monoclinic hafnium oxide, nearest-neighbor Si_Hf–W_Hf pair, charge -2, spin 1, about C1 symmetry, nucleus: O with 3 Hf at 2.04 to 2.15 Å, 2.76 Å from the atom with the most spin; HSE06 hybrid DFT (remark: may be spin-contaminated); ¹⁷O isotropic hyperfine coupling constant -19.1 MHz; electron–nuclear dipolar coupling constant T for ¹⁷O (A∥ = A_iso + 2T) -2.50 MHz; ¹⁷O nuclear quadrupole coupling e²Qq/h 1.94 MHz; asymmetry parameter η 0.39; net unpaired spin inside the atomic Voronoi polyhedron 0.054 electrons; spin-up minus spin-down s occupation in the atom's PAW sphere 0.004 electrons
glassy In2O3, O atom (bonded to 3 In at 2.04 to 2.16 Å), quenched, defect-free, sample ID 5; LAK on r²SCAN geometries (remark: such values missed their lab check; a learned potential made the glass); ¹⁷O quadrupole coupling constant (C_Q) 1.74 MHz